DFT results

B5P2AsBi2 (space group C2), pressurized to 20 GPa by DFT-LDA → cell volume per atom 13 Å³/atom
ZrSiO4 (zirconium silicate) (space group P63mc) by r2SCAN+rVV10 (remark: doubtful: it includes the strain energy of another functional's geometry) → ΔEf -3.2 eV per atom [lab value: ZrSiO4 (zircon, I41/amd): formation enthalpy -2031.5 kJ/mol, or -3.5092 eV/atom (298 K)]
Bi3ScSe4Te2 (space group Cm) by MACE-MPA-0+D3(BJ) (machine-learned potential) (remark: without LO-TO splitting) → top zone-centre optical mode 214 cm^-1
Ta2CrMn (space group P4/mmm) by r2SCAN meta-GGA → frequency of the lowest Γ-point optical mode (negative values denote imaginary frequencies) 97.63 cm^-1